hydroxylated m-ZrO$_{2}$(-111) with 4.5 bridging OH/nm², reaction MoOF4 → MoOF3* + F*, in-plane cell area 1.33 nm² by r2SCAN+rVV10 -> d(Mo–O) of the new bond in the product 1.84 Å, d(F–Zr) of the new bond in the product 1.94 Å
amorphous Si2N2O with 1.7 NH2, 3.4 OH and 3.4 NH per nm², reaction O-H* + MoOCl4 → O-MoOCl3* + HCl, 1.18 nm² cell by r2SCAN+rVV10 (remark: its edge-sharing tetrahedra may be unusually reactive; one patch of a glass that a learned potential made; the slab has a lower form) -> d(Mo–O) of the new bond in the product 1.84 Å
amorphous HfO$_{2}$ with 6.7×10¹⁴ OH/cm², reaction MoO2Cl2 → MoO2Cl* + Cl*, in-plane cell area 1.19 nm² by r2SCAN+rVV10 (remark: one patch of a glass that a learned potential made; other bonds change too) -> d(Mo–O) of the new bond in the product 1.77 Å, d(Cl–Hf) of the new bond in the product 2.55 Å
a-SiO$_{2}$ surface, OH coverage 4.1 nm⁻², reaction O-H* + O-Mo(NtBu)2(NMe2)* → (O)2Mo(NtBu)2* + HNMe2 (later ligand exchange; following O-H* + Mo(NtBu)2(NMe2)2 → O-Mo(NtBu)2(NMe2)* + HNMe2; the grafted Mo is bonded to one O of the surface), in-plane supercell area 1.45 nm² by r2SCAN+rVV10 (remark: may be largely strain; one patch of a glass that a learned potential made) -> d(Mo-O) of the new bond, product 1.97 Å
amorphous WO$_{3}$ with 4.1 × 10¹⁴ OH/cm² (model of W native oxide), reaction O-H* + MoO2Br2 → O-MoO2Br* + HBr, in-plane cell area 1.46 nm² by r2SCAN+rVV10 (remark: one patch of a glass that a learned potential made) -> d(Mo–O) of the new bond in the product 1.91 Å
amorphous MoO$_{3}$ with 4.1 OH/nm² (model of the native oxide on Mo), reaction OH* + Hacac → acac* + H2O (Hacac = acetylacetone (enol)), in-plane cell area 1.46 nm² by r2SCAN+rVV10 (remark: one patch of a glass that a learned potential made) -> d(Mo–O) of the new bond in the product 1.88 Å
amorphous TiO2 with 4.1 OH per nm², reaction O-H* + Mo(MeCp)(CO)2(NO) → O-Mo(CO)2(NO)* + MeCpH (Mo(MeCp)(CO)2(NO) = dicarbonyl(methylcyclopentadienyl)(nitrosyl)molybdenum), 1.46 nm² cell by r2SCAN+rVV10 (remark: one patch of a glass that a learned potential made) -> d(Mo–O) of the new bond in the product 2.01 Å
Cu$_{2}$O(100) with a bridging OH density of 5.6 nm⁻², as a model of the native oxide on Cu, reaction O-H* + MoO2Br2 → O-MoO2Br* + HBr, in-plane cell area 1.43 nm² by r2SCAN+rVV10 -> d(Mo–O) of the new bond in the product 1.85 Å